Simulation summary

Crystal, System, Method, Remark, Result
"methylated amorphous SiO2 (a model of SiOCH), with 2.8 Si-CH3 and 1.4 OH per nm²", "reaction O-H* + AlMe3 → O-AlMe2* + CH4 (AlMe3 = trimethylaluminium), 1.45 nm² cell", r2SCAN+rVV10, this method missed its lab check on barriers; one patch of a glass that a learned potential made; the slab may have a lower form, Ea from the adsorbed state 0.40 eV; apparent activation energy relative to the separated reactants -0.62 eV
the reaction NHNH* → 2 NH* on N/Ti-terminated TiN(100), -, optB88-vdW//rev-vdW-DF2, not checked against measurements, reaction energy with each species adsorbed separately -0.16 eV